When a thin film exposing the (100) face of Sc2AlN3 (about 11 Å thick ({211} on the underlying cubic axes), with In for the outermost Sc) is calculated with DFT-LDA, the work function is 5.32 eV.
We ran r²SCAN+D3(BJ) on the ZrPtSi (10-10) surface (P-62m) (20.8 Å film) and found that its work function is 4.46 eV.
When the VCr2 (001) surface (I4/mmm) (4.3 Å film) is calculated with DFT (PBEsol) (remark: doubtful), the work function is 3.85 eV.
When the (010) surface of LaScC (Pmmn) (4.6 Å film) is calculated with r2SCAN meta-GGA, the work function is 2.34 eV.
We ran vdW-DF2 on the Nb3W4Mo4 (110) surface (C2/m) (8.9 Å film) and found that its work function is 4.67 eV.
When the (001) surface of TaNi (P4/nmm) (17.3 Å film) is calculated with optB86b-vdW, the work function is 4.71 eV.
We ran DFT (PBEsol) on the Ca2NiCuSn4 (010) surface (Amm2) (4.4 Å film) and found that its work function is 3.56 eV.
When the RhAsS (010) surface (Pmn21) (9.4 Å film) is calculated with HISS (remark: doubtful), the work function is 4.78 eV.
When the Sc4GaAlN2 (11-20) surface (P-6m2) (4.8 Å film) is calculated with r²SCAN+SOC, the work function is 3.19 eV.
We ran r2SCAN meta-GGA on the PtBiSb (001) surface (P213) (13.2 Å film) and found that its work function is 4.47 eV.
We ran r2SCAN meta-GGA on the (100) surface of Fe2Pd3Ni (C2/m) (15.8 Å film) and found that its work function is 4.20 eV.
When the Sc4RhPd3 (110) surface (P4/mmm) (11.3 Å film) is calculated with HSE06 hybrid DFT, the work function is 3.73 eV.
When the Ca4AlSn3 (101) surface (I4/mcm) (13.3 Å film) is calculated with HSE06 hybrid DFT, the work function is 3.11 eV.
When the Mg4ZnGa (110) surface (P4/mmm) (4.6 Å film) is calculated with HSE06 hybrid DFT, the work function is 3.52 eV.
We ran HSEsol on the Mg3Pt2PdGa3 (10-10) surface (P-62m) (18.1 Å film) and found that its work function is 3.91 eV.
When the AuAsTe (100) surface (C2/m) (11.9 Å film) is calculated with DFT (PBEsol), the work function is 4.64 eV.